Computed values

La(CN2)Br (P21/m) | r²SCAN | mean Bader charge (La) 2.14 e | mean Bader charge (C) 1.76 e | mean Bader charge (N) -1.60 e | mean Bader charge (Br) -0.70 e
MoZrSi (Pmmn) | r²SCAN | mean Bader charge (Zr) 1.35 e | mean Bader charge (Mo) 0.04 e | mean Bader charge (Si) -1.39 e
Pt<sub>3</sub>Th<sub>7</sub> (P6<sub>3</sub>mc) | r²SCAN | mean Bader charge (Th) 0.95 e | mean Bader charge (Pt) -2.22 e
Cu<sub>2</sub>CeBa<sub>2</sub>Te<sub>5</sub> (C2/m) | r2SCAN+rVV10 | mean Bader charge (Ba) 1.40 e | mean Bader charge (Ce) 1.67 e | mean Bader charge (Cu) 0.18 e | mean Bader charge (Te) -0.97 e
Hf<sub>3</sub>AgCa<sub>3</sub>F<sub>20</sub> (P6<sub>3</sub>/m) | r²SCAN | mean Bader charge (Ag) 1.33 e | mean Bader charge (Ca) 1.71 e | mean Bader charge (Hf) 2.94 e | mean Bader charge (F) -0.76 e
CuLi<sub>3</sub>Na<sub>2</sub>O<sub>4</sub> (C2/m) | r²SCAN | mean Bader charge (Na) 0.85 e | mean Bader charge (Li) 0.88 e | mean Bader charge (Cu) 1.12 e | mean Bader charge (O) -1.37 e
KThReN4 (P21/m) | r²SCAN | mean Bader charge (K) 0.85 e | mean Bader charge (Th) 2.54 e | mean Bader charge (Re) 2.20 e | mean Bader charge (N) -1.40 e
Mo<sub>2</sub>TiSe<sub>4</sub>S<sub>2</sub> (P3m1) | r2SCAN+rVV10 | mean Bader charge (Ti) 1.78 e | mean Bader charge (Mo) 1.07 e | mean Bader charge (Se) -0.52 e | mean Bader charge (S) -0.91 e
Ba2NbO(PO4)2F (P21) | r²SCAN | mean Bader charge (Ba) 1.71 e | mean Bader charge (Nb) 2.91 e | mean Bader charge (P) 3.87 e | mean Bader charge (O) -1.47 e | mean Bader charge (F) -0.81 e
In<sub>2</sub>RaI<sub>8</sub> (C2/m) | r2SCAN+rVV10 | mean Bader charge (Ra) 1.59 e | mean Bader charge (In) 1.16 e | mean Bader charge (I) -0.49 e
InPuF6 (Fm-3m) | r2SCAN+U | mean Bader charge (In) 2.24 e | mean Bader charge (Pu) 2.39 e | mean Bader charge (F) -0.77 e
Mn<sub>3</sub>NbHf<sub>2</sub> (Amm2) | r²SCAN | mean Bader charge (Hf) 1.10 e | mean Bader charge (Nb) -0.39 e | mean Bader charge (Mn) -0.60 e
ZnBa<sub>2</sub>S<sub>3</sub> (Pnma) | r2SCAN+rVV10 | mean Bader charge (Ba) 1.48 e | mean Bader charge (Zn) 0.86 e | mean Bader charge (S) -1.27 e
ZnAg<sub>2</sub>Mg<sub>3</sub> (P4/mmm) | r²SCAN | mean Bader charge (Mg) 1.55 e | mean Bader charge (Ag) -1.59 e | mean Bader charge (Zn) -1.47 e
CrMgY<sub>2</sub>O<sub>6</sub> (P-1) | r2SCAN+U | mean Bader charge (Y) 2.23 e | mean Bader charge (Mg) 1.75 e | mean Bader charge (Cr) 2.09 e | mean Bader charge (O) -1.38 e
Al<sub>4</sub>IrNiSc<sub>2</sub> (Amm2) | r²SCAN | mean Bader charge (Sc) 1.57 e | mean Bader charge (Ni) -3.19 e | mean Bader charge (Ir) -4.38 e | mean Bader charge (Al) 1.11 e
Bi<sub>3</sub>In<sub>12</sub>Mg (P4/mmm) | r²SCAN | mean Bader charge (Mg) 1.29 e | mean Bader charge (In) -0.03 e | mean Bader charge (Bi) -0.29 e
Rh<sub>3</sub>NbTa<sub>2</sub> (Pmma) | r²SCAN | mean Bader charge (Ta) 1.09 e | mean Bader charge (Nb) 1.08 e | mean Bader charge (Rh) -1.08 e
Ba2SnGe (Amm2) | r²SCAN | mean Bader charge (Ba) 1.16 e | mean Bader charge (Sn) -1.06 e | mean Bader charge (Ge) -1.27 e
Ag3CrCl2F6 (C2/m) | r2SCAN+U | mean Bader charge (Ag) 0.90 e | mean Bader charge (Cr) 2.21 e | mean Bader charge (Cl) -0.41 e | mean Bader charge (F) -0.68 e
NiW<sub>4</sub>Zr<sub>9</sub> (P6<sub>3</sub>/mmc) | r²SCAN | mean Bader charge (Zr) 0.89 e | mean Bader charge (W) -1.47 e | mean Bader charge (Ni) -2.19 e
NbWMo14 (P4/mmm) | r²SCAN | mean Bader charge (Nb) 0.69 e | mean Bader charge (W) -0.19 e | mean Bader charge (Mo) -0.04 e
Al<sub>4</sub>Cu<sub>3</sub>Ni (P4/mmm) | r²SCAN | mean Bader charge (Ni) -2.00 e | mean Bader charge (Cu) -1.50 e | mean Bader charge (Al) 1.62 e
C<sub>4</sub>H<sub>4</sub>N<sub>2</sub>O<sub>10</sub>V<sub>4</sub>Zn (Cmcm) | r2SCAN+rVV10 | mean Bader charge (Zn) 1.43 e | mean Bader charge (V) 2.22 e | mean Bader charge (C) 0.58 e | mean Bader charge (O) -1.05 e | mean Bader charge (N) -1.32 e | mean Bader charge (H) 0.12 e
GaInBr<sub>4</sub> (P2/c) | r2SCAN+rVV10 | mean Bader charge (In) 0.77 e | mean Bader charge (Ga) 1.41 e | mean Bader charge (Br) -0.54 e
Ni6Sn2B (Fm-3m) | r²SCAN | mean Bader charge (Ni) -0.15 e | mean Bader charge (Sn) 0.55 e | mean Bader charge (B) -0.21 e
MgNi<sub>2</sub>P<sub>2</sub>O<sub>8</sub> (C2/c) | r2SCAN+U | mean Bader charge (Mg) 1.79 e | mean Bader charge (Ni) 1.40 e | mean Bader charge (P) 3.88 e | mean Bader charge (O) -1.54 e
BaAgPoF (P4/nmm) | r2SCAN+rVV10 | mean Bader charge (Ba) 1.55 e | mean Bader charge (Ag) 0.07 e | mean Bader charge (Po) -0.74 e | mean Bader charge (F) -0.87 e
FePd12Al3 (P4/mmm) | r²SCAN | mean Bader charge (Fe) 0.85 e | mean Bader charge (Pd) -0.51 e | mean Bader charge (Al) 1.74 e
Sn<sub>4</sub>Co<sub>4</sub>YGe<sub>2</sub> (I-42m) | r²SCAN | mean Bader charge (Y) 1.66 e | mean Bader charge (Co) -0.44 e | mean Bader charge (Sn) 0.13 e | mean Bader charge (Ge) -0.21 e
Al<sub>4</sub>Cu<sub>4</sub>Sr (I4/m) | r²SCAN | mean Bader charge (Sr) 1.44 e | mean Bader charge (Cu) -1.69 e | mean Bader charge (Al) 1.33 e
RbCeON (R3m) | r²SCAN | mean Bader charge (Rb) 0.78 e | mean Bader charge (Ce) 2.11 e | mean Bader charge (O) -1.32 e | mean Bader charge (N) -1.57 e